compound	space group	case	theory	remark	result
Al2 Sc1 Si2	P-3m1	(11-20) face, 10.3 Å thick film	PET-OMAD-S (machine-learned potential)	-	surface energy 1.18 J/m²
H4CoO2Br2	C2/m	-	HSE	doubtful	calculated widest gap near the Fermi level 4.017 eV
CsCl-type LiPb	-	neutral Li-on-Pb antisite defect, supercell of 32 atoms, under lead-rich conditions	r2SCAN+rVV10	-	formation energy 0.61 eV
Cr1 V1	Fd-3m	(111) face, 10.0 Å thick film	DFT-LDA	-	calculated band gap 0.00 eV
N6 Nb3 Ta1 Zr2	Pm	C atom occupying a N lattice site (next to 3 Nb and 3 Zr), substitution level 1/12	r²SCAN	-	density of states within about 0.4 eV of the Fermi level 0.332 states/eV per atom
Co3 Ni1	P63/mmc	-	r²SCAN	-	lattice constant a 4.949 Å; lattice constant c 3.997 Å
Sc3 Se2 Si1	Immm	(100) face, 7.6 Å thick film	r²SCAN	-	work function 3.59 eV
Ag3 Au2 Pd2	C2/m	(110) face, 7.3 Å thick film	SCAN+rVV10	-	density of states within about 0.2 eV of the Fermi level 0.339 states/eV per atom
La2Rh2In	P4/mbm	-	SevenNet-l3i5 (machine-learned potential)	-	volume 23.9 Å³ per atom
Al2 S6 Y3	C2/m	-	PET-MAD-S 1.6 (machine-learned potential)	-	transverse speed of sound in a polycrystal 3.431 km/s; elastic Debye temperature 411.9 K
MnIr3	Pm-3m	(111) surface, 6.5 Å film	BEEF-vdW	-	density of states within about 0.2 eV of the Fermi level 1.364 states/eV per atom; spin polarisation near the Fermi level 15.85 %; largest spin moment on one atom 3.561 μB
SnGe	Cm	-	r2SCAN+SOC	-	density of states within about 0.4 eV of the Fermi level 0.108 states/eV per atom
Zr5Sb4	P63/mcm	-	r²SCAN	-	lattice constant a 8.816 Å; lattice constant c 5.958 Å
LiRhS2	P-3m1	-	MACE-MPA-0 (machine-learned potential)	-	shear modulus (Hill average) 36.38 GPa; Young's modulus (Hill average) 93.23 GPa; elastic constant C11 145.8 GPa; elastic constant C12 46.29 GPa; elastic constant C13 42.15 GPa; elastic constant C33 99.02 GPa
Br3 Li1 Sn1	P21/m	(010) face, 4.3 Å thick film	HISS	-	ionization energy 7.13 eV
Ge2 Pd4 Si2 Zr3	C2/m	neutral Pd-on-Ge antisite defect, 33-atom simulation cell, with respect to the elemental phases	MACE-MPA-0 (machine-learned potential)	-	formation energy 0.63 eV
Ge1 O4 U1	I41/a	-	MACE-MPA-0 (machine-learned potential)	-	formation energy -2.57 eV per atom
Pd1 Sb3 Zr2	P-4m2	neutral Zr-on-Sb antisite defect (5-fold site), 24-atom simulation cell, with respect to the elemental phases	LAK	doubtful: it includes the strain energy of another functional's geometry	formation energy 2.31 eV
Rh2 Zn1	I4/mmm	-	PET-OMAD-S (machine-learned potential)	without LO-TO splitting	highest zone-center phonon 228 cm⁻¹
Ga5N2As2Sb	R3m	Sn substituting for As (site 1 of 2), 1 in 8	HSE	-	calculated gap between filled and empty levels 0.000 eV
Ga7 In1	I4/mmm	-	r²SCAN	-	volume 19.1 Å³ per atom
Ga7 Li1 Nb10	Cm	near configuration	r²SCAN	doubtful: the cells may differ in a second way, such as a distortion that only some of them made, so their differences needn't come from the stated change	interaction energy of the pair (negative for attraction) -1.013 eV
Au1 In1 Mg1 Zr1	F-43m	-	SOGGA	-	volume 19.6 Å³ per atom
Al9 Mo1 Nb1 Ta1	Cm	neutral missing Al atom (next to 8 Al, 3 Mo and 1 Ta), 36-atom simulation cell, with respect to the elemental phases	r2SCAN+rVV10	doubtful: it includes the strain energy of another functional's geometry	formation energy 1.56 eV